## Al2Cu (I4/mcm), 0.2 at.% excess Cu
r2SCAN + dilute-defect thermodynamics results
remark: this method missed its lab check on diffusion in compounds; a lower path may exist
Q_eff ∥ c (300 °C, Cu antisite-vacancy pair, formation + migration): 1.59 eV